DFT results

With GGA-PBEsol, we obtain for Cu substituting for Ni (site 1 of 2) in RuPtNi2Al4 in P4/mmm (1 in 8) a density of states within about 0.4 eV of the Fermi energy of 0.379 states/eV per atom.
Calculations on a neutral Fe vacancy defect in Ba2TiFeO6 in Fm-3m (40-atom supercell) with GGA-PBEsol yield a density of states within about 0.4 eV of the Fermi energy of 0.270 states/eV per atom, a spin polarization ratio near the Fermi energy of -14.88 %, a net spin magnetic moment per cell of 7.227 μ_B and a maximum local spin moment of 2.026 μ_B.